(110)-oriented NaAlAsI surface [Fmmm, #69], 11.7 Å film | PBE | surface energy: 0.21 J/m2
niningerite (MgS), (110) face, 20.1 Å film | HSE06@PBE | ionization energy: 5.75 eV